First-principles data

When an In atom (bonded to 6 O at 2.04 to 2.64 Å) in amorphous InGaZnO4 (defect-free, quenched sample 6) is calculated with HSE06 on r²SCAN geometries (remark: such values missed their lab check, which had only other elements; a learned potential made the glass), the ¹¹⁵In NMR quadrupolar coupling parameter C_Q is 167 MHz.
We ran HSE06 on r²SCAN geometries on an In atom (bonded to 5 O; to 6 O without the defect; 2.38 Å from the defect) at an O vacancy (charge +2; the missing O was bonded to 2 In and 1 Zn; nearest metals Zn at 2.1 Å, In at 2.4 Å, In at 2.4 Å, Zn at 3.0 Å and In at 3.3 Å) in a-InGaZnO (In:Ga:Zn = 5:1:6) (remark: such values missed their lab check, which had only other elements; a learned potential made the glass; includes a lasting rearrangement of the glass) and found that its ¹¹⁵In NMR quadrupolar coupling parameter C_Q is -310 MHz.
When an In atom (bonded to 5 O; to 6 O without the defect; 2.69 Å from the defect) at an O vacancy (charge +2; the missing O was bonded to 3 In; nearest metals In at 2.5 Å, In at 2.7 Å, In at 2.8 Å, In at 2.9 Å and In at 3.6 Å) in glassy In₂O₃ is calculated with LAK on r²SCAN geometries (remark: such values missed their lab check, which had only other elements; a learned potential made the glass), the ¹¹⁵In NMR quadrupolar coupling parameter C_Q is 304 MHz.
We ran LAK on r²SCAN geometries on an In atom (bonded to 5 O at 2.04 to 2.26 Å) in amorphous In-Ga-Zn oxide (In:Ga:Zn = 4:2:3) (defect-free, quenched sample 1) (remark: such values missed their lab check, which had only other elements; a learned potential made the glass) and found that its ¹¹⁵In NMR quadrupolar coupling parameter C_Q is -315 MHz.